formula	space group	functional	V/N [A^3/atom]
CsNa$_4$Cl$_5$ (cesium sodium chloride)	#71	DFT-PBEsol	26
Cd$_2$Cu$_2$KCsS$_4$	#35	DFT-r2SCAN	26